| compound | system | functional | remark | result |
|---|---|---|---|---|
| clean Ru(0001) | reaction HfCp(OMe)3 → C8H13HfO3* + H* (by C-H scission; HfCp(OMe)3 = (cyclopentadienyl)trimethoxohafnium) at a full inhibitor layer of (dimethylamino)trimethylsilane (bound by SiMe3(NMe2) → SiC5H14N* + ½ H2; 1.9 per nm²), less one molecule per cell,, 1.57 nm² supercell | rev-vdW-DF2//r2SCAN+rVV10 | not checked against measurements; an unconfirmed saddle | TS energy relative to separated reactants -1.34 eV; reaction barrier from the adsorbed state 0.50 eV; change in transition-state energy due to the inhibitor (inhibited − uninhibited, most favorable site on each) 0.49 eV |
| clean Mo(110) | reaction Mo(NtBu)2(NMe2)2 → Mo(NtBu)(NMe2)2* + NtBu* (Mo(NtBu)2(NMe2)2 = bis(tert-butylimido)bis(dimethylamido)molybdenum) at a full inhibitor layer of aniline (bound by aniline → C6H6N* + ½ H2; 2.6 per nm²), 1.54 nm² supercell | optB88-vdW//r2SCAN+rVV10 | not checked against measurements; from a constrained structure, not a true saddle; its electronic state is in doubt | TS energy relative to separated reactants 6.22 eV; reaction barrier from the adsorbed state 7.31 eV; change in transition-state energy due to the inhibitor (inhibited − uninhibited, most favorable site on each) 10.44 eV |
| amorphous SiO2 with 4.1 OH per nm² | reaction O-H* + Ru(EtCp)2 → O-Ru(EtCp)* + EtCpH (Ru(EtCp)2 = bis(ethylcyclopentadienyl)ruthenium) at a full inhibitor layer of 1,2,4-triazole (bound by triazole + OH* → C2H2N3* + H2O; 3.4 per nm²), less one molecule per cell,, 1.45 nm² cell | r2SCAN+rVV10 | not checked against measurements; one patch of a glass that a learned potential made; the slab has a lower form | TS energy relative to separated reactants 1.29 eV; reaction barrier from the adsorbed state 2.19 eV; energy of the adsorbed products relative to the separated reactants 0.41 eV; reaction energy between isolated reactants and isolated products 1.70 eV |
| OH-terminated amorphous Al$_{2}$O$_{3}$ (7.2 OH nm⁻²) | reaction WF6 → WF5* + F* at a full inhibitor layer of aniline (bound by aniline + OH* → C6H6N* + H2O; 4.5 per nm²), 1.11 nm² supercell | optB88-vdW//r2SCAN+rVV10 | not checked against measurements; a higher saddle may lie on the way; one patch of a glass that a learned potential made; the slab has a lower form | TS energy relative to separated reactants 2.08 eV; reaction barrier from the adsorbed state 2.50 eV; change in transition-state energy due to the inhibitor (inhibited − uninhibited, most favorable site on each) 3.37 eV |
| clean Cu(111) | reaction [C8H17S]* + Hf(NMe2)4 → NMe2* + [C8H17S]Hf(NMe2)3 (Hf(NMe2)4 = tetrakis(dimethylamido)hafnium) at a full inhibitor layer of 1-octanethiol (bound by OctSH → C8H17S* + ½ H2; 6.1 per nm²), less one molecule per cell,, 1.48 nm² supercell | optB88-vdW//r2SCAN+rVV10 | not checked against measurements; from a constrained structure, not a true saddle | TS energy relative to separated reactants 5.16 eV; reaction barrier from the adsorbed state 5.99 eV |
| a-Si$_{3}$N$_{4}$ with an areal density of 4.3 per nm² for NH$_{2}$ and 4.3 per nm² for NH | reaction N-H* + HfCl4 → N-HfCl3* + HCl at a full inhibitor layer of hexafluoroacetylacetone (enol) (bound by Hhfac + NH2* → C5HO2F6* + NH3; 1.7 per nm²), less one molecule per cell,, 1.16 nm² supercell | HSE06-D3(BJ)//r2SCAN+rVV10 | not checked against measurements; an unconfirmed saddle; its edge-sharing tetrahedra may be unusually reactive; one patch of a glass that a learned potential made; the slab has a lower form | TS energy relative to separated reactants -0.77 eV; reaction barrier from the adsorbed state 1.30 eV; change in transition-state energy due to the inhibitor (inhibited − uninhibited, most favorable site on each) 0.73 eV |
| OH-terminated amorphous HfO$_{2}$ (6.7 OH nm⁻²) | reaction MoO2Cl2 → MoO2Cl* + Cl* at a full inhibitor layer of butylphosphonic acid (bound by BuPO3H2 + OH* → PC4H10O3* + H2O; 3.3 per nm²), 1.19 nm² supercell | ωB97M-V//r2SCAN+rVV10 | not checked against measurements; an unconfirmed saddle; one patch of a glass that a learned potential made | TS energy relative to separated reactants -0.19 eV; reaction barrier from the adsorbed state 0.65 eV; change in transition-state energy due to the inhibitor (inhibited − uninhibited, most favorable site on each) 1.42 eV |
| bare TiN(100) surface | reaction Ru(tmm)(CO)3 → Ru(tmm)(CO)2* + CO* (Ru(tmm)(CO)3 = tricarbonyl(trimethylenemethane)ruthenium) at a full inhibitor layer of CF3COOH (bound by CF3COOH → C2O2F3* + ½ H2; 5.6 per nm²), less one molecule per cell,, 1.78 nm² supercell | rev-vdW-DF2//r2SCAN+rVV10 | not checked against measurements; from a constrained structure, not a true saddle | TS energy relative to separated reactants 0.92 eV; change in transition-state energy due to the inhibitor (inhibited − uninhibited, most favorable site on each) 1.21 eV |
| clean W(110) | reaction Mo(NtBu)2(NMe2)2 → Mo(NtBu)2(NMe2)* + NMe2* (Mo(NtBu)2(NMe2)2 = bis(tert-butylimido)bis(dimethylamido)molybdenum) at a full inhibitor layer of ethanol (bound by EtOH → C2H5O* + ½ H2; 6.7 per nm²), less one molecule per cell,, 1.48 nm² supercell | r2SCAN+rVV10 | not checked against measurements; its electronic state is in doubt; the reference layer relaxed to a lower form | TS energy relative to separated reactants 2.05 eV; reaction barrier from the adsorbed state 2.91 eV; change in transition-state energy due to the inhibitor (inhibited − uninhibited, most favorable site on each) 7.49 eV |
| bare C54 TiSi$_{2}$(001) surface | reaction [C6H6N]* + Hf(NMe2)4 → NMe2* + [C6H6N]Hf(NMe2)3 (Hf(NMe2)4 = tetrakis(dimethylamido)hafnium) at a full inhibitor layer of aniline (bound by aniline → C6H6N* + H*; 4.5 per nm²), 1.57 nm² supercell | r2SCAN+rVV10 | not checked against measurements; a surface atom is drawn up, over an unknown barrier; an inhibitor lifts off the surface, over an unknown barrier; from a constrained structure, not a true saddle; the slab has a lower form | TS energy relative to separated reactants 3.72 eV; reaction barrier from the adsorbed state 4.37 eV |